When gaseous VO2Br⁺ (doublet, cation of: bromodioxovanadium) is calculated with ωB97X-D3(BJ), the Hirshfeld atomic charge of V is 0.90 e, the charge on each oxygen atom by Hirshfeld partitioning is -0.18 e, the Hirshfeld atomic charge of Br is 0.47 e, the integrated spin density on the V atom (Hirshfeld partitioning) is -0.04, the unpaired spin population on each oxygen from Hirshfeld analysis is 0.05 and the integrated spin density on the Br atom (Hirshfeld partitioning) is 0.94. We ran r2SCAN on an In atom (bonded to 5 O; to 6 O without the defect; 2.75 Å from the defect) at interstitial H (charge -1; as a hydroxyl; nearest metals Zn at 2.7 Å, In at 2.7 Å, In at 2.8 Å, Zn at 2.8 Å and In at 3.0 Å) in amorphous In-Zn oxide (In:Zn = 1:1) (remark: not checked against measurements; a learned potential made the glass; it may ionize in a larger cell; metals trap two of the electrons, and in HSE06 such forms are almost never as stable as charge +1; includes a lasting rearrangement of the glass; without the cell's charged background, about 0.2 eV higher per unit of positive charge; with the core hole its sign may differ) and found that its initial-state In 1s core-level shift (CLS) from the mean In binding energy in the defect-free film is 0.64 eV and its initial-state contribution to the In 1s binding energy shift, referenced to the same atom with no defect present is 0.56 eV. When a free-standing (10-10) film of 6 cation layers cut from wurtzite (P63mc) AlN (3×2 cell, bare) is calculated with one-shot HSE06 on r²SCAN+rVV10 orbitals and geometries (remark: this method missed its lab check; the k-mesh can miss a band edge), the ionization energy (IE) from the bulk VBM to the mean vacuum level of the two faces is 6.83 eV. We ran ωB97M-V//ωB97X-D3(BJ) on gaseous CF3CFCF2CF2CF3 (remark: not checked against measurements) and found that its EA (adiabatic) is 2.79 eV.